DFT results

Q: What does r²SCAN give for Na3RhH6 (space group No. 62) (remark: without LO-TO splitting)?
A: The ω_max(Γ) is 2006 cm-1.

Q: What does r2SCAN+U give for dittmarite-type KNiPO4·H2O?
A: The shortest H–O bond length is 0.98 angstrom, the shortest P–O bond length is 1.52 angstrom, the shortest Ni–O bond length is 2.02 angstrom and the shortest K–O bond length is 2.67 angstrom.

Q: What does r2SCAN with spin–orbit coupling give for holes in PrCuO2 (space group R-3m)?
A: The thermoelectric power at 600 K and a carrier density of 1e+18 cm⁻³ is 854 μV K⁻¹, the thermoelectric power at 600 K and a carrier density of 1e+19 cm⁻³ is 656 μV K⁻¹, the thermoelectric power at 600 K and a carrier density of 1e+20 cm⁻³ is 459 μV K⁻¹ and the thermoelectric power at 600 K and a carrier density of 1e+21 cm⁻³ is 275 μV K⁻¹.

Task: estimate the r2SCAN+rVV10 result for Hg3Te2Cl2 (space group No. 199).
Answer: ΔE_hull 0.0 meV per atom, energy of cohesion 1.96 eV/atom, ρ 7.63 g/cc and formation energy per atom including spin-orbit coupling -0.546 eV/atom
When Hg3Te2Cl2 (I213) is measured, the density is 7.12 g/cm³ (powder).

Q: What does r²SCAN give for La3CdAlS7 (space group No. 173)?
A: The enthalpy of formation is -1.99 eV/atom.

Task: estimate the PBEsol with spin–orbit coupling result for zeta-Fe2N-type W2C.
Answer: electrical resistivity at 300 K 40.0 micro-ohm cm
In experiments on W2C (Pbcn), the resistivity is 76 μΩ cm (orthorhombic).

Q: What does r2SCAN+U give for MnTe6O13 (space group No. 148)?
A: The average second-order on-site IFC of Mn atoms is 131 N/m, the average second-order on-site IFC of Te atoms is 394 N/m and the average second-order on-site IFC of O atoms is 193 N/m.

Q: What does r2SCAN+U and HSE06 give for ZnMnO2 (space group Pna21)?
A: The max. longitudinal piezo coefficient e is 1.17 C m⁻², the maximum d33 over all directions is 15.2 pC/N, the max. shear d coefficient is 21.4 pC/N, the hydrostatic charge coefficient dh (absolute value) is 0.2 pC/N, the highest longitudinal piezoelectric coefficient g is 143 mV m/N and the max. thickness-mode k² is 8.4 %.